First-principles data

Calculations on near-interface oxygen vacancy in a-HfO₂/a-SiO₂, structural model 2 (5.3 Å into the amorphous SiO2 from interface 1, total charge 0, reaction: Si-Si + HF → Si-F + H-Si) with HISS + transition-state theory with a kT/h prefactor (remark: one path at one site in one model; not checked against measurements) yield a log10 of the zero-point-corrected forward rate per second (at 125 °C) of -3.4, a log10 of the zero-point-corrected forward rate per second (at 400 °C) of 3.5, a log10 of the zero-point-corrected reverse rate per second (at 125 °C) of -31.5 and a log10 of the zero-point-corrected reverse rate per second (at 400 °C) of -13.1. Calculations on a Ge dangling bond backed by two O and one Ge near the GeO₂/Ge(001) interface (model 2) (1.1 Å into the amorphous GeO2 from interface 1, total charge 0, reaction: Ge-H + H2O → Ge-OH + H2) with RPBE + transition-state theory with a kT/h prefactor (remark: one path at one site in one model; an end point may not be fully relaxed; not checked against measurements) yield a log10 of the zero-point-corrected forward rate per second (at 125 °C) of -5.6, a log10 of the zero-point-corrected forward rate per second (at 400 °C) of 2.2, a log10 of the zero-point-corrected reverse rate per second (at 125 °C) of -1.9 and a log10 of the zero-point-corrected reverse rate per second (at 400 °C) of 4.4. With RPBE + transition-state theory with a kT/h prefactor, we obtain for non-defect Si–Si bond near the interface of Si(001) covered by Si₄O₅N₂ (1.0 Å into the Si from interface 1, total charge 0, reaction: Si-Si + H2S → Si-SH + H-Si) (remark: one path at one site in one model; not checked against measurements) a log10 of the zero-point-corrected forward rate per second (at 125 °C) of -10.0, a log10 of the zero-point-corrected forward rate per second (at 400 °C) of -0.4, a log10 of the zero-point-corrected reverse rate per second (at 125 °C) of 1.7 and a log10 of the zero-point-corrected reverse rate per second (at 400 °C) of 6.5. With HISS + transition-state theory with a kT/h prefactor, we obtain for an O vacancy near the interface of HfO2/SiO2 on Si0.75Ge0.25(001) strained to Si (0.7 Å into the amorphous SiO2 from interface 1, the upper (001) face of Si0.75Ge0.25 against SiO2, total charge 0, reaction: Si-Si + H2O → Si-OH + H-Si) (remark: one path at one site in one model; not checked against measurements) a log10 of the zero-point-corrected forward rate per second (at 125 °C) of 3.6, a log10 of the zero-point-corrected forward rate per second (at 400 °C) of 7.7, a log10 of the zero-point-corrected reverse rate per second (at 125 °C) of -17.5 and a log10 of the zero-point-corrected reverse rate per second (at 400 °C) of -4.8. With HISS + transition-state theory with a kT/h prefactor, we obtain for O vacancy close to the Si(001)/SiO₂ interface (0.0 Å into the Si from interface 1, total charge 0, reaction: among the atoms of Si-Si + HCl, a step that breaks Si-Si and Cl-H and forms Si-H, Si-H and Si-Cl) (remark: one path at one site in one model; a more direct path may be much lower; not checked against measurements) a log10 of the zero-point-corrected forward rate per second (at 125 °C) of -2.1, a log10 of the zero-point-corrected forward rate per second (at 400 °C) of 4.2, a log10 of the zero-point-corrected reverse rate per second (at 125 °C) of 6.0 and a log10 of the zero-point-corrected reverse rate per second (at 400 °C) of 9.0. Calculations on an O vacancy near the interface of Al-doped HfO₂/SiO₂ on Si(001) (2.3 Å into the amorphous SiO2 from interface 2, the first interface of SiO2 with HfO2, total charge 0, reaction: Si-Si + H2 → Si-H + H-Si) with RPBE + transition-state theory with a kT/h prefactor (remark: one path at one site in one model; not checked against measurements) yield a log10 of the zero-point-corrected forward rate per second (at 125 °C) of -10.6, a log10 of the zero-point-corrected forward rate per second (at 400 °C) of -0.7, a log10 of the zero-point-corrected reverse rate per second (at 125 °C) of -16.3 and a log10 of the zero-point-corrected reverse rate per second (at 400 °C) of -4.2. With HSE06 + transition-state theory with a kT/h prefactor, we obtain for a regular Si-O bond near the interface of SiO2 on relaxed Si0.25Ge0.75(001) (2.1 Å into the amorphous SiO2 from interface 1, total charge 0, reaction: among the atoms of Si-O + H2, a step that breaks Si-O and H-H and forms Si-H and O-H) (remark: one path at one site in one model; a more direct path may be much lower; not checked against measurements) a log10 of the zero-point-corrected forward rate per second (at 125 °C) of -26.6, a log10 of the zero-point-corrected forward rate per second (at 400 °C) of -10.2, a log10 of the zero-point-corrected reverse rate per second (at 125 °C) of -1.3 and a log10 of the zero-point-corrected reverse rate per second (at 400 °C) of 4.7. Calculations on an O dangling bond (backed by one Al) near the interface of amorphous Al2O3 on monolayer WSe2 (1.1 Å into the amorphous Al2O3 from interface 2, total charge 0, reaction: O-H + H′2 → O-H′ + HH′) with RPBE + transition-state theory with a kT/h prefactor (remark: one path at one site in one model; not checked against measurements) yield a log10 of the zero-point-corrected forward rate per second (at 125 °C) of -11.0, a log10 of the zero-point-corrected forward rate per second (at 400 °C) of -1.0, a log10 of the zero-point-corrected reverse rate per second (at 125 °C) of -10.9 and a log10 of the zero-point-corrected reverse rate per second (at 400 °C) of -0.9. Calculations on a near-interface Al-O bond (regular, non-defective) in the Al₂O₃/In₀.₅Ga₀.₅As(001) stack with the As-terminated substrate (1.0 Å into the amorphous Al2O3 from interface 1, the upper As-terminated (001) face of In0.5Ga0.5As against Al2O3, total charge 0, reaction: Al-O + NH3 → Al-NH2 + H-O) with r²SCAN + transition-state theory with a kT/h prefactor (remark: one path at one site in one model; the bonds that change differ from those named; an end point may not be fully relaxed; not checked against measurements) yield a log10 of the zero-point-corrected forward rate per second (at 125 °C) of -21.2 and a log10 of the zero-point-corrected forward rate per second (at 400 °C) of -7.0. Calculations on an ordinary Al–O bond near the interface between the Al₂O₃ film and the Ge(001) surface (0.9 Å into the amorphous Al2O3 from interface 1, the upper (001) face of Ge against Al2O3, total charge 0, reaction: Al-O + HF → Al-F + H-O) with r²SCAN+rVV10 + transition-state theory with a kT/h prefactor (remark: one path at one site in one model; a route with other bond changes is lower; not checked against measurements) yield a log10 of the zero-point-corrected forward rate per second (at 125 °C) of 1.1 and a log10 of the zero-point-corrected forward rate per second (at 400 °C) of 6.2. With r²SCAN+rVV10 + transition-state theory with a kT/h prefactor, we obtain for an O vacancy near the interface of SiO₂ on Si-strained Si₀.₇₅Ge₀.₂₅(001) (2.0 Å into the amorphous SiO2 from interface 1, total charge 0, reaction: Si-Si + HF → Si-F + H-Si) (remark: one path at one site in one model; may include a change elsewhere in the stack; not checked against measurements) a log10 of the zero-point-corrected forward rate per second (at 125 °C) of 1.4, a log10 of the zero-point-corrected forward rate per second (at 400 °C) of 6.3, a log10 of the zero-point-corrected reverse rate per second (at 125 °C) of -17.5 and a log10 of the zero-point-corrected reverse rate per second (at 400 °C) of -4.9. With HISS + transition-state theory with a kT/h prefactor, we obtain for a Si dangling bond (backed by two Si and one Ge, a model of the Pb1 centre) near the interface of SiO₂ on pseudomorphic Si₀.₅Ge₀.₅(001) with the in-plane lattice constant of Si (1.0 Å into the Si0.5Ge0.5 from interface 1, total charge 0, reaction: Si-H → H in one of that atom's back bonds) (remark: one path at one site in one model; the same calculation in HSE06 missed its lab check) a log10 of the zero-point-corrected forward rate per second (at 125 °C) of -13.4 and a log10 of the zero-point-corrected forward rate per second (at 400 °C) of -2.4. With r²SCAN + transition-state theory with a kT/h prefactor, we obtain for host Al-O bond close to the interface of an amorphous Al₂O₃ film on amorphous SiO₂ (0.6 Å into the amorphous Al2O3 from interface 1, total charge 0, reaction: among the atoms of Al-O + HF, a step that breaks Al-O, Al-O, Al-F and O-H and forms Al-F, Al-F, O-H and O-H) (remark: one path at one site in one model; a more direct path may be much lower; not checked against measurements) a log10 of the zero-point-corrected forward rate per second (at 125 °C) of -19.9, a log10 of the zero-point-corrected forward rate per second (at 400 °C) of -6.2, a log10 of the zero-point-corrected reverse rate per second (at 125 °C) of -15.4 and a log10 of the zero-point-corrected reverse rate per second (at 400 °C) of -3.6. Calculations on a near-interface Si dangling bond with three C back-bonds at SiO₂/4H-SiC(11̄00) (0.2 Å into the 4H-SiC from interface 1, total charge 0, reaction: Si• + H2O → Si-OH + H) with HISS + transition-state theory with a kT/h prefactor (remark: one path at one site in one model; not checked against measurements) yield a log10 of the zero-point-corrected forward rate per second (at 125 °C) of -2.0 and a log10 of the zero-point-corrected forward rate per second (at 400 °C) of 4.3. With r²SCAN + transition-state theory with a kT/h prefactor, we obtain for an N dangling bond (backed by three Ga) near the interface of SiO₂ on the polar faces of GaN (0.9 Å into the GaN from interface 2, the N face, (000-1), of GaN against SiO2, total charge 0, reaction: N-H → bare N + H on a nearby anion) (remark: one path at one site in one model; not checked against measurements) a log10 of the zero-point-corrected forward rate per second (at 125 °C) of 0.6 and a log10 of the zero-point-corrected forward rate per second (at 400 °C) of 5.8. Calculations on an unsaturated bond on a Si atom bonded to three other Si atoms, close to the interface of HfO₂ on Si(001) (0.7 Å into the Si from interface 2, the lower (001) face of Si against HfO2, total charge 0, reaction: Si-H → bare Si + H on a nearby anion) with RPBE + transition-state theory with a kT/h prefactor (remark: one path at one site in one model; the same calculation in HSE06 missed its lab check) yield a log10 of the zero-point-corrected forward rate per second (at 125 °C) of 0.0, a log10 of the zero-point-corrected forward rate per second (at 400 °C) of 5.5, a log10 of the zero-point-corrected reverse rate per second (at 125 °C) of 5.3 and a log10 of the zero-point-corrected reverse rate per second (at 400 °C) of 8.7.